DFT results

## Sr4GaSb [Pmn21]
r²SCAN+rVV10 results
bulk modulus: 26 GPa